HSE06 run on monoclinic Mg2CdSc6In3 in C2/m (remark: doubtful: the cell and its end members may not have kept one structure) finished: energy of mixing from MgSc2In and CdSc2In in the P4/mmm structure = 3.259 meV/atom